WO3 (space group P63/mcm), neutral O vacancy (next to 1 W), 24-atom cell, O-rich
functional: LDA
remark: doubtful: it includes the strain energy of another functional's geometry
formation energy: 4.74 eV

Pt₂Cu₃Al₄ intermetallic (space group P2/m, no. 10), Co at the Cu position (next to 5 Al, 2 Cu and 3 Pt), 1/12 substitution
functional: r2SCAN
electronic density of states near the Fermi level (within about 0.4 eV): 0.339 states/eV per atom

Sr₂TiSnO₆ (strontium titanium tin oxide) (space group Fm3̄m, no. 225)
functional: PBEsol
Hill-averaged shear modulus GH: 100.1 GPa
Hill Young's modulus EH: 251.3 GPa
ν_VRH: 0.256
longitudinal wave velocity of the polycrystalline aggregate: 7.263 km s⁻¹
polycrystalline shear wave velocity: 4.162 km s⁻¹
ΘD (elastic): 591.8 K

TiW2Mo4Al (space group R-3m), neutral Al-on-Ti antisite, 32-atom cell, from the pure elements
functional: SG4
remark: doubtful: it includes the strain energy of another functional's geometry
formation energy: 0.77 eV

ordered Sn₀.₃Ge₀.₃Si₀.₄ (space group Cm, no. 8), Al at the Ge position (next to 1 Ge, 1 Si and 2 Sn), 1/9 substitution
functional: HSE06
remark: doubtful: it includes the strain energy of another functional's geometry
substitution energy E_sub: 0.50 eV

Pd₆CuGa intermetallic (space group P4/mmm, no. 123), neutral interstitial N atom, supercell size: 32 atoms
functional: WC
remark: doubtful: the cells may differ in a second way, such as a distortion that only some of them made, so their differences needn't come from the stated change
electronic density of states near the Fermi level (within about 0.4 eV): 0.856 states/eV per atom

BaCu₂Al intermetallic (space group Pmmn, no. 59), (010)-oriented surface, 13.9 Å thick
functional: vdW-DF2
remark: doubtful
electronic density of states near the Fermi level (within about 0.2 eV): 0.579 states/eV per atom

Sr₄RuO₆ (strontium ruthenium oxide) (space group R3̄c, no. 167)
functional: SevenNet-l3i5 (machine-learned potential)
ΔHf: -2.31 eV per atom

AuBi intermetallic (space group Fm3̄m, no. 225), (110)-oriented surface, 10.3 Å thick
functional: PBEsol
workfunction: 4.54 eV

La₂RuSi (lanthanum ruthenium silicide) (space group R3m, no. 160), (112̄0)-oriented surface, 6.3 Å thick
functional: r2SCAN
workfunction: 2.94 eV

PbGeTeO₆ (space group P312, no. 149)
functional: LDA
remark: doubtful: it includes the strain energy of another functional's geometry
ΔHf: -1.66 eV per atom

Cu₂Ga₄P₂SeS₃ (space group C2, no. 5)
functional: HSE06
average distance d_avg from Se to the 4 nearest atoms: 2.436 angstrom
average distance d_avg from S to the 4 nearest atoms: 2.323 angstrom